Calculated properties

Calculations on N2 V1 Zr1 [#166] with PET-MAD-S 1.6 (machine-learned potential) yield an average volume per atom of 10.4 Å3/atom.
Calculations on As1 B2 Bi1 [#115] with GGA-PBE yield an average volume per atom of 17.2 Å3/atom.